{"compound": "Zn₃HgS₄", "space_group": "#186", "method": "HSE12s", "remark": "doubtful: it includes the strain energy of another functional's geometry", "formation energy referenced to the P63mc phases of ZnS and HgS [meV per atom]": 8.781}
{"compound": "ZnHgS2", "space_group": "Pmc21", "method": "Stillinger-Weber (force field)", "formation energy referenced to the P63mc phases of ZnS and HgS [meV per atom]": 11.28}